Computed values

Compound, Space group, Case, Method, Remark, Result
WMoN2, P3m1, -, SevenNet-0 (machine-learned potential), -, E_f -0.2 eV/atom
C2GaV, P63mc, -, WC, doubtful: it includes the strain energy of another functional's geometry, E_f 0.4 eV/atom
(101)-oriented ThCr2Si2-type As2BaRh2 surface, -, 7.7 Å thick film, DFT (PBEsol), -, mean nearest-neighbor separation 2.561 Å; film thickness (nucleus to nucleus) 6.589 Å; shortest nearest-neighbor distance 2.347 Å
Ba2NbO6Ti, Cmmm, "N dopant on an O site (next to 2 Ti), site fraction 1/18", SevenNet-0 (machine-learned potential), -, substitution energy 3.0 eV
(001)-oriented Ge2IrNiRu2 surface, P-4m2, 18.7 Å thick film, DFT (PBEsol), doubtful: it includes the strain energy of another functional's geometry, specific surface energy 1.8 J/m2
As3PZr2, Pm, "Hf dopant on a Zr site (site 4 of 4), Hf doping level: 6.25%", DFT (r2SCAN), -, DOS near EF (about ±0.4 eV) 0.158 states/eV per atom
(100)-oriented In3P2Sb surface, I-4m2, 4.4 Å thick film, DFT (PBE), -, ionization potential 4.7 eV
AsNb2P, Pc, -, DFT (r2SCAN), -, ΔH_mix relative to NbP (I41md) and NbAs (I41md) 17.03 meV per atom